First-principles data

Formula, System, Method, Remark, Result
"In-Ga-Zn oxide (amorphous, 1:3:6 metal atomic ratio)", "Zn atom (bonded to 4 O; 2.90 Å from the defect) at an O vacancy with one H 2.5 Å away (charge -1; as H on metal; the missing O was bonded to 1 Ga and 2 Zn; the metals nearest to the vacant site are Zn at 1.3 Å, Ga at 1.7 Å, Ga at 2.8 Å, Zn at 2.9 Å and Zn at 3.4 Å)", DFT-r2SCAN, "not checked against measurements; a learned potential made the glass; metals trap two of the electrons, and in HSE06 such forms are almost never as stable as charge +1; without the cell's charged background, about 0.2 eV higher per unit of positive charge; with the core hole its sign may differ", "Zn 1s binding energy shift in the initial-state approximation, relative to the Zn mean in the pristine film 0.16 eV; initial-state chemical shift of the Zn 1s XPS binding energy from the same atom's defect-free value 0.22 eV"
WOCl4 on Si-terminated tetragonal WSi2(112) with 14.5 preadsorbed Si atoms/nm², A = 1.24 nm², RPBE//rev-vdW-DF2, the same calculation in rev-vdW-DF2 missed its lab check on clean surfaces; the surface itself rearranges; the layer rearranges into a lower form than its reference; an adsorbed state may be short-lived; the search may have missed a lower arrangement of the layer; the clean surface was searched harder than the layer, "change in adsorbate binding energy from the clean surface (positive = weakened, negative = strengthened) 0.63 eV"
the gas-phase dissociative electron attachment e⁻ + Si(OMe)3(dmae) → Si(OMe)3 + dmae⁻, dmae: 2-dimethylaminoethoxo, B2GP-PLYP-D3(BJ)//ωB97X-D3(BJ), not checked against measurements, "Eth (thermochemical, 0 K) 3.58 eV"
dissociation of adsorbed CH3C(O)2CHC(CH3)O into adsorbed acetylacetonate and adsorbed O on Pt(111), acac: acetylacetonate, harmonic transition-state theory on r2SCAN+rVV10//rev-vdW-DF2, the same calculation in rev-vdW-DF2 missed its lab check on barriers, "log10 k_fwd (s⁻¹) at 200 °C 5.6; log10 k_fwd (s⁻¹) at 300 °C 7.0; log10 k_fwd (s⁻¹) at 400 °C 7.9; log10 of the reverse rate coefficient in s⁻¹ per surface site at 300 °C, for unit coverages of the reacting species 3.4"